ErWB4 (Pbam) | DFT-r2SCAN | bulk modulus: 235 GPa
ZnGa2SnN4 (I-42m, no. 121) | DFT-r2SCAN | bulk modulus: 173 GPa
BaV8O21 (P-1) | r2SCAN+U | bulk modulus: 69 GPa
Co5Ir3 (C2/c, no. 15) | DFT-r2SCAN | bulk modulus: 257 GPa
Sc7ZrN8 (Fm-3m) | DFT-r2SCAN | bulk modulus: 221 GPa
Dy2SbSe (Pmmn, no. 59) | r2SCAN+rVV10 | bulk modulus: 77 GPa
spinel CuCo2Se4 | DFT-r2SCAN | bulk modulus: 102 GPa
Ba8LuCr7F40 (P1) | r2SCAN+U | bulk modulus: 46 GPa